First-principles data

According to PBE0-D3(BJ)//ωB97X-D3(BJ), dissociative electron capture by gaseous C₂H₅I to form the CH₂I⁻ anion and neutral CH₃ (parent molecule: iodoethane) (remark: not checked against measurements) has a thermochemical threshold at 0 K of 2.75 eV.
According to r²SCAN+rVV10, the reaction O-H* + SiMe3(NHSiMe3) → O-SiMe3* + SiMe3(NH2) (SiMe3(NHSiMe3) = hexamethyldisilazane) on SiOCH, modeled as methylated amorphous SiO₂ with 2.8 Si-CH₃ and 1.4 OH per nm² (1.45 nm² cell) (remark: one patch of a glass that a learned potential made; the slab may have a lower form) has an interatomic distance across the newly formed Si–O bond in the relaxed product of 1.66 Å.
At the r²SCAN+rVV10 level, the reaction Ru(tmm)(CO)3 → Ru(tmm)(CO)2* + CO (Ru(tmm)(CO)3 = tricarbonyl(trimethylenemethane)ruthenium) at a full inhibitor layer of trimethoxy(propyl)silane (bound by Si(nPr)(OMe)3 + H* → SiC5H13O2* + CH4O; 2.0 per nm²) on amorphous TiO₂ with 4.1 OH/nm² (1.46 nm² cell) (remark: one patch of a glass that a learned potential made) shows a q_Bader of the reacting O atom at the transition state of -1.09 e, a q_Bader of the reacting Ru atom at the transition state of 0.86 e and a q_Bader of the reacting C atom at the transition state of 1.21 e.
According to PBE0-D3(BJ)//ωB97X-D3(BJ), gaseous CoCl (name: cobalt monochloride) (remark: not checked against measurements; not a one-electron transition, so may not be a spectrum's first strong band) has a vertical ionization potential of 8.61 eV.
According to DFT-r2SCAN, a missing Al atom in α-Al₂O₃ (No. 167) (net spin 3 μB at charge 0 and 2 μB at charge -1) (remark: the spin is unsure; such energies were too low in their lab check) has an Eem^vert (e⁻ capture, initial q = 0) of 5.71 eV, a vertical optical ionization energy, electron to the conduction band, initial charge state -1 of 6.96 eV, a vertical emission energy for radiative hole capture at charge state -1 of 0.19 eV and a Franck-Condon photoionization energy for hole release from charge 0 of 1.44 eV.
At the one-shot HSE06 on r²SCAN+rVV10 orbitals and geometries level, a vacuum-separated HfO₂ (001) slab containing 6 cation layers and constructed from the monoclinic structure (space group P21/c) (bare) (remark: this method missed its lab check; the k-mesh can miss a band edge) shows an ionisation potential from the bulk valence band maximum averaged over the two faces of 8.52 eV.
According to LAK on r²SCAN geometries, an O atom (bonded to 1 In and 2 Ga; 3.10 Å from the defect) at interstitial H (charge +1; as a hydroxyl; nearest metals Ga at 2.4 Å, Ga at 2.5 Å, Ga at 2.5 Å, Ga at 2.6 Å and Zn at 2.8 Å) in a-InGaZnO₄ at a low density of 5.24 g/cm³ (remark: such values missed their lab check; a learned potential made the glass; the sign means little, as η is near 1) has a C_Q (e²qQ/h) of ¹⁷O of -3.95 MHz.
According to r²SCAN+rVV10//PBE0-D3(BJ), the gas-phase reaction Pt(CH2CHCH2)2 → Pt + CH2CHCH2CH2CHCH2 (remark: not checked against measurements; spin-orbit coupling is treated only roughly; a ground state's spin is unsure) has a reaction enthalpy ΔrH at T = 298 K of 409.5 kJ/mol.
According to LDA + Landauer transport, Co at the Σ9 (221)[1-10] symmetric tilt grain boundary in fcc Cu (substituting for Cu, 1.3 solute atoms per nm²) (remark: the same calculation in r2SCAN missed its lab check on pure metals' clean boundaries; the solute hardly binds there; the solute's site lies off the boundary plane; what a magnetic solute adds depends strongly on the functional; may not be converged) has a solute-induced increase in specific grain boundary resistance of 0.111 fΩ m², a specific resistance (resistance × area) of 0.352 fΩ m², a 1 − T̄ (T̄ = mean electron transmission probability) of 28.7 % and a conductance per area from the Landauer formula of 0.8138 ×10¹⁵ S/m².
According to DFT-HSE06, wurtzite-structure ZnS with 8.33% of its cation sites occupied by Mg (stress-free, one quasi-random Zn44Mg4S48 cell, single domain) (remark: not checked against measurements) has an elastic constant C11 of 119 GPa, an elastic constant C12 of 55 GPa, an elastic constant C13 of 43 GPa, an elastic constant C33 of 137 GPa and an elastic constant C44 of 28 GPa.
At the rev-vdW-DF2 level, SiHN(CH₃)₂* dissociation into N(CH₃)₂* and SiH* on Mo(110) (remark: not checked against measurements) shows a reaction energy relative to isolated adsorbed species, without coadsorbate interactions of -0.37 eV.
According to HSE06 ΔSCF on r²SCAN geometries, a Pt substitutional on Si in β-Si₃N₄ (charge 0, atom: N with 3 Si at 1.78 to 1.81 Å and 1 Pt at 2.45 Å, 2.5 Å from the defect) (remark: such values missed their lab check) has a N 1s core-level shift relative to the same site in the perfect crystal of 1.00 eV and a N 1s XPS chemical shift vs. the mean of all nitrogen sites in the defect-free crystal of 1.11 eV.